Simulation summary

GeIn$_{2}$ (space group P-3m1); DFT (PBEsol); density ρ 6.50 g/cm3; DOS(E$_{F}$) 0.30 per eV per atom
Al$_{2}$Te$_{4}$Zn (space group P2); r2SCAN+rVV10; V/N 30.6 Å³/atom
Bi$_{3}$GdO$_{6}$ (space group I-42m); r2SCAN+rVV10 (remark: the magnetic order is undecided); magnetization M 0.00 Bohr magnetons per atom
CCo$_{3}$Ni$_{3}$ (space group P31m), double counting: fixed, bands: pbesol, kelvin: 600; PBEsol+DMFT at 600 K with a fixed double counting; magnetic-ion character at the poorer band edge in DMFT, set to 0 if gapless or if a wide band determines the gap 0.00 %
(215)-oriented Sb$_{2}$Sn$_{2}$Zn surface (space group I4$_{1}$/amd); r2SCAN+rVV10; vacuum work function 4.60 eV
(211)-oriented Fe$_{8}$Nb$_{3}$Zr surface (space group P-4m2); r2SCAN meta-GGA; E$_{surf}$ 2.59 J m⁻²
CoIrPt$_{2}$Te$_{6}$ (space group P-31m); r2SCAN+rVV10; ΔH$_{f}$ -0.18 eV atom⁻¹
(210)-oriented CdTe surface (space group P4$_{2}$/mnm); r2SCAN+rVV10 (remark: perhaps lowered by a distortion); E$_{surf}$ 0.33 J m⁻²